First-principles data

Crystal & Symmetry & Method & Calculated band-gap energy [eV] \\
\hline
CdF₆MgNa₂ & P2₁/c & HSE06 & 7.07 \\